Computed values

formula  symmetry  case  theory  remark  result
amorphous 2:1:3 indium-gallium-zinc oxide  -  O atom (neighbours Zn at 1.92 Å (which has 4 O), Ga at 1.97 Å (5 O), In at 2.06 Å (5 O); 2.42 Å from the defect) at an O vacancy holding one H (charge -1; as H on metal; the missing O was bonded to 2 In and 2 Zn; nearest metals Zn at 1.9 Å, In at 1.9 Å, Zn at 2.3 Å, In at 2.6 Å and Zn at 3.7 Å)  LAK on r²SCAN geometries  such values missed their lab check; a learned potential made the glass; it may ionize in a larger cell; metals trap two of the electrons, and in HSE06 such forms are almost never as stable as charge +1  ¹⁷O quadrupolar coupling constant C_Q 4.20 MHz; EFG asymmetry parameter η 0.18
single gas-phase pair of neutral V and Cs atoms  -  lowest potential curve found, separated-atom asymptote set to zero  scalar-relativistic PBE0  not checked against measurements  interaction potential at an internuclear distance of 1.3 Å 53.50 eV; interaction potential at an internuclear distance of 1.4 Å 36.13 eV; interaction potential at an internuclear distance of 1.5 Å 24.50 eV; interaction potential at an internuclear distance of 1.6 Å 16.59 eV; interaction potential at an internuclear distance of 1.8 Å 7.483 eV; interaction potential at an internuclear distance of 2 Å 3.297 eV
LaCo2B2  #139  r2SCAN-optimized geometry  LAK + Boltzmann transport with a constant mean free path  the same calculation in r2SCAN missed its lab check  ordinary R_H at 295 K (H ∥ a, low-field limit, negative if electron-like) 0.622 ×10⁻¹⁰ m³/C; normal Hall coefficient at 295 K in a weak magnetic field parallel to c (negative for n-type conduction) 5.30 ×10⁻¹⁰ m³/C; ordinary Hall coefficient R_0 in the weak-field limit at 295 K, averaged over directions (negative for electron-like carriers) 2.18 ×10⁻¹⁰ m³/C
amorphous In-Ga-Zn oxide (In:Ga:Zn = 1:2:1)  -  O atom (neighbours Ga at 1.91 Å (which has 4 O), Zn at 1.97 Å (5 O), Zn at 2.05 Å (4 O), Zn at 2.10 Å (4 O)), defect-free, quenched sample 2, 1 eV broadening, energy scale calibrated to ZnO's measured peak  r²SCAN with a full core hole  not checked against measurements; a learned potential made the glass  O K-edge absorption intensity at the top of peak 1 of 3 (as a cross section) 1.17 Mb; O K-edge XANES peak height (absolute cross section, 2nd of 3 peaks) 1.01 Mb; σ_abs at the 3rd of 3 O K-edge peaks 0.44 Mb
an isolated pair of neutral Ti and V atoms  -  lowest electronic state found, relative to the separate atoms  scalar-relativistic Hartree-Fock  not checked against measurements  interaction potential at an internuclear distance of 1.1 Å 43.37 eV; interaction potential at an internuclear distance of 1.2 Å 28.15 eV; interaction potential at an internuclear distance of 1.3 Å 18.77 eV; interaction potential at an internuclear distance of 1.4 Å 13.17 eV; interaction potential at an internuclear distance of 1.5 Å 9.692 eV; interaction potential at an internuclear distance of 1.6 Å 7.308 eV
gaseous GeF3Cl  -  name: chlorotrifluorogermane  B2GP-PLYP-D3(BJ)//ωB97X-D3(BJ)  not checked against measurements  adiabatic ionization energy 12.63 eV; VEA 0.21 eV; EA_ad 1.63 eV; vertical detachment energy of the anion 3.67 eV
tetragonal (P42/nmc) HfO2 with Sc on 12.5% of the cation sites and compensating vacancies on 3.12% of the O sites  -  clamped to the polar phase's (001) plane at +2% biaxial strain, in its own lowest orientation, one quasi-random Hf28Sc4O62 cell  r²SCAN+rVV10  the tetragonal cell is distorted, and is tetragonal only on average  crystal density 9.350 g/cc; effective infrared-active mode frequency 253 cm^-1
(0001) surface of ruthenium carrying 1.0 F per nm² on the terrace  -  etch step *RuO3 + *F → RuO3F(g) (the Ru is an adatom, and takes F from the terrace), A = 1.01 nm² per surface cell  r²SCAN+rVV10  other bonds change too  zero-point-energy contribution to the activation barrier -0.02 eV